Calculated properties

## ordered Sn0.0625Si0.4375Ge0.5 (Cm, #8)
MACE-MPA-0 (machine-learned potential) results
remark: without LO-TO splitting
highest zone-center phonon: 318 cm-1

## Li4Nb3Ti (Im-3m, #229), under biaxial strain of -2% in the (111) plane
GGA-PBEsol results
remark: without LO-TO splitting
highest zone-center phonon: 507 cm-1